Co2In5Sc2Zr2 (P2/m, monoclinic); DFT-r2SCAN; elastic modulus c11: 147 GPa; elastic modulus c12: 57.4 GPa; elastic modulus c13: 56.0 GPa; elastic modulus c22: 140 GPa; elastic modulus c23: 52.4 GPa; elastic modulus c33: 155 GPa